Computed values

According to DFT-PBEsol, Ti diffusion along the Σ13 (431)[-111] symmetric tilt grain boundary in bcc Mo (remark: the same calculation in r2SCAN missed its lab check) has an Em of the Ti–vacancy complex on Mo sites, ∥ [1̄11] of 1.40 eV, an Em of the Ti–vacancy complex on Mo sites, ∥ [25̄7] of 1.47 eV, an Em^[1̄11] (Ti interstitial/interstitialcy) of 1.01 eV and an Em^[25̄7] (Ti interstitial/interstitialcy) of 1.22 eV.